DFT results

Pt₉SbY₂ (#123), titanium dopant on an yttrium site (Ti_Y), 1/4 substitution / HSE03 / D(E) averaged from about 0.4 eV below to about 0.4 eV above E_F: 0.364 states/eV per atom
C₇Hf₆Nb (#166), neutral hafnium vacancy (V_Hf) (site 2 of 3), relative to the pure elements, supercell of 42 atoms / GGA-PBEsol / E_f: 9.58 eV
Cl₆CrNaTl₂ (101̄0) (#164), 17.9-Å-thick slab / r²SCAN / ionization energy: 6.60 eV
SrAgZn2In (Imm2) / r2SCAN+SOC / D(E) averaged from about 0.2 eV below to about 0.2 eV above E_F: 0.490 states/eV per atom
F₆MgPd (101̄0) (#148), 7.2-Å-thick slab / r²SCAN / surface energy: 1.34 J/m^2
Au₃La₃Ni₃SbSn₅ (#3), large pair separation / BLYP (remark: doubtful: it includes the strain energy of another functional's geometry) / pair binding energy (negative = bound): -0.002 eV
Mg₂O₄Sn (#36) / HSE / average volume per atom: 10.7 Å³/atom
YB2C (Pbam), (010) surface, 10.2 Å film / GGA-PBEsol / surface energy: 3.02 J/m^2
Ca4Ga2Al (R-3m), (10-11) surface, 8.7 Å film / DFT-LDA / work function φ: 3.05 eV
ordered Mg₀.₅Zn₀.₅Te₀.₁₂₅Se₀.₈₇₅ (#6) / HSE / formation energy referenced to the Pm phases of MgZnTe₂ and MgZnSe₂: -2.546 meV atom⁻¹
MgCu5 (C2/m), (100) surface, 3.9 Å film / GGA-PBEsol / D(E) averaged from about 0.2 eV below to about 0.2 eV above E_F: 0.325 states/eV per atom
GeNiZr₄ (#97), neutral germanium vacancy (V_Ge), relative to the pure elements, supercell of 24 atoms / PET-OMat-S (machine-learned potential) / E_f: 3.08 eV
MgBe2Te3 (Cc), Au substituting for Be (site 1 of 2), 1 in 12 / HSE / substitution energy E_sub: 1.59 eV
rutile O₂V (101) (#136), 4.8-Å-thick slab / HSE03 (remark: doubtful) / EA: 4.96 eV
ordered In₀.₃₇₅Ga₀.₆₂₅P₀.₂₅As₀.₇₅ (#5), neutral gallium vacancy (V_Ga) (site 4 of 4), cell size N_atoms = 32 / r²SCAN / average outward displacement of the defect's nearest neighbors: -0.090 Å / maximum host-atom displacement Δr_max: 0.333 Å
ordered Ga₀.₈Al₀.₂Sb (#22), silicon dopant on an antimony site (Si_Sb) (site 3 of 3), 1/15 substitution / HSE / D(E) averaged from about 0.4 eV below to about 0.4 eV above E_F: 0.342 states/eV per atom
Cl₆Cs₂LiTl (#225), sodium dopant on a lithium site (Na_Li), 1/4 substitution / SG4 / substitution energy E_sub: 0.03 eV
TaSn2 (P6222) / GGA-PBEsol / D(E) averaged from about 0.2 eV below to about 0.2 eV above E_F: 0.504 states/eV per atom
V8GaC4 (P-1), neutral V vacancy (site 2 of 4), 26-atom cell / r2SCAN-L / D(E) averaged from about 0.4 eV below to about 0.4 eV above E_F: 0.660 states/eV per atom
LaPtAuAl2 (P4/nmm) / r2SCAN+SOC / calculated energy gap: 0.00 eV
CuIrNi₆Ru₈ (#12) / HSE / average volume per atom: 12.3 Å³/atom
Ca2CdAsSb (Cmc21), (100) surface, 4.4 Å film / HSE / surface energy: 0.67 J/m^2
F₆LiOs (101̄0) (#148), 4.6-Å-thick slab / HSE / surface energy: 0.15 J/m^2
Pt5Cu (C2/m), (110) surface, 8.0 Å film / HSE / work function φ: 5.24 eV